## BN (F-43m), Cr on B's site, charge 0, spin 3/2, about C2v symmetry, nucleus: B with 4 N at 1.53 to 1.59 Å, 2.55 Å from the atom with the most spin, mean of 4 alike
HSE06 results
remark: in a test radical the isotropic part was over 25% off the all-electron value
principal ¹¹B hyperfine coupling constant of smallest magnitude: 2.38 MHz
principal ¹¹B hyperfine coupling constant with the second-largest absolute value: 2.56 MHz
principal ¹¹B hyperfine coupling constant with the largest absolute value: 6.94 MHz
core-polarization correction to the ¹¹B Fermi-contact hyperfine coupling: -0.23 MHz

## diamond (carbon), B_C-S_C, charge 0, spin 1/2, about Cs symmetry, nucleus: B with 3 C at 1.55 to 1.56 Å and 1 S at 1.72 Å, part of the defect, 1.72 Å from the atom with the most spin
HSE06 results
remark: in a test radical the isotropic part was over 25% off the all-electron value
principal ¹¹B hyperfine coupling constant of smallest magnitude: -4.96 MHz
principal ¹¹B hyperfine coupling constant with the second-largest absolute value: -7.08 MHz
principal ¹¹B hyperfine coupling constant with the largest absolute value: -8.09 MHz
core-polarization correction to the ¹¹B Fermi-contact hyperfine coupling: 1.35 MHz